{"compound": "gaseous Ir(acac)(cod)", "system": "name: (acetylacetonato)(1,5-cyclooctadiene)iridium", "method": "ωB97M-V//ωB97X-D3(BJ)", "C 2p weight in the excess-electron MO of the relaxed anion [%]": 62, "O 2p weight in the excess-electron MO of the relaxed anion [%]": 23, "H 1s weight in the excess-electron MO of the relaxed anion [%]": 9, "excess-electron orbital weight outside the occupied free-atom shells (relaxed anion) [%]": 6, "root-mean-square radius of the excess electron's orbital at the optimized anion geometry [Å]": 2.2}
{"compound": "gaseous Ga(hfac)", "system": "name: (hexafluoroacetylacetonato)gallium", "method": "ωB97M-V//ωB97X-D3(BJ)", "C 2p weight in the excess-electron MO of the relaxed anion [%]": 62, "O 2p weight in the excess-electron MO of the relaxed anion [%]": 28, "F 2p weight in the excess-electron MO of the relaxed anion [%]": 5, "excess-electron orbital weight outside the occupied free-atom shells (relaxed anion) [%]": 4, "root-mean-square radius of the excess electron's orbital at the optimized anion geometry [Å]": 2.0}
{"compound": "gaseous GeCl2(CO)", "system": "name: carbonyldichlorogermanium", "method": "ωB97M-V//ωB97X-D3(BJ)", "C 2p weight in the excess-electron MO of the relaxed anion [%]": 36, "Ge 4p weight in the excess-electron MO of the relaxed anion [%]": 27, "O 2p weight in the excess-electron MO of the relaxed anion [%]": 19, "C 2s weight in the excess-electron MO of the relaxed anion [%]": 4, "Cl 3p weight in the excess-electron MO of the relaxed anion [%]": 4, "excess-electron orbital weight outside the occupied free-atom shells (relaxed anion) [%]": 8}
{"compound": "gaseous Zn(allyl)", "system": "name: (allyl)zinc", "method": "ωB97M-V//ωB97X-D3(BJ)", "C 2p weight in the excess-electron MO of the relaxed anion [%]": 50, "Zn 4s weight in the excess-electron MO of the relaxed anion [%]": 36, "excess-electron orbital weight outside the occupied free-atom shells (relaxed anion) [%]": 11, "root-mean-square radius of the excess electron's orbital at the optimized anion geometry [Å]": 2.5}